DFT results

GFN1-xTB (tight binding) gives Pb3Se3SnTe (R3m) (-1% equibiaxial strain in (0001)) a min. optical phonon freq. at Γ (imag. as negative) of 42.76 cm^-1.

optB86b-vdW predicts that the Y-Pd-Al compound YPd2Al (P6_3/mmc) has a DOS within ~0.2 eV of EF of 0.561 states/eV per atom.

DFT-HSE06 predicts that Cs5AuO2Se (P4/mmm) has a calculated Eg of 2.29 eV.

DFT-r2SCAN gives Cu2GeSTe2 (Imm2) (under uniaxial strain of -1.5% in the [001] direction) a unit-cell edge length a of 4.212 Å, a lattice parameter b of 12.30 Å, a length of lattice vector c of 5.484 Å, a crystal density of 5.695 g cm⁻³, an average nearest-neighbor distance ⟨dNN⟩ of 2.383 Å and a shortest Cu–X distance (X in the first shell) of 2.260 Å.

MACE-MPA-0 (machine-learned potential) predicts that AgB2LiTe4 (I-4) (remark: doubtful: it relaxed to a cell whose proportions differ from the given one's by over 8%) has a min. optical phonon freq. at Γ (imag. as negative) of 33.00 cm^-1.

DFT-HSE06 predicts that Al3CuGaInO8 (R3m) (-1.5% equibiaxial strain in (0001)) has a min. optical phonon freq. at Γ (imag. as negative) of 111.6 cm^-1.

HISS gives the titanium aluminum carbide Ti3AlC2 (P6_3/mmc) an atomic volume of 12.4 Å³/atom.

DFT-PBEsol gives A15 Cr3Ge (under biaxial strain of -3% in the (001) plane, other dimensions fixed) a calculated Eg of 0.00 eV. When unstrained Cr3Ge (A15, Pm-3n) is measured, the band gap is 0 eV (a metal, no gap).

DFT-r2SCAN predicts that the Ba-Cu-Au-Bi compound Ba6Cu2AuBi3 (Immm) has an atomic volume of 36.3 Å³/atom.

DFT-r2SCAN gives F4La3LuSe4 (Imm2) an enthalpy of formation of -3.20 eV atom⁻¹.

DFT-r2SCAN gives the Mg-La-Ni-Bi compound MgLaNi2Bi2 (P-3m1) a min. optical phonon freq. at Γ (imag. as negative) of 54.30 cm^-1.

DD-RSH-CAM gives the yttrium selenide Y2Se3 (Fddd) a calculated lowest direct band-gap energy E_dir of 2.618 eV.

mBEEF gives Cu3In2FeS6 (C2) (remark: not the ground state) a net magnetization of 0.41 μB per atom.

DFT-PBEsol predicts that the yttrium scandium vanadium oxide YScV2O8 (I-4m2) has an atomic volume of 12.4 Å³/atom.

SevenNet-0 (machine-learned potential) predicts that GeHfN2O (I4mm) has a min. optical phonon freq. at Γ (imag. as negative) of 152.7 cm^-1.

DFT-r2SCAN predicts that the Ca-Pd-Sn compound Ca2PdSn (P4/mmm) has an atomic volume of 24.7 Å³/atom.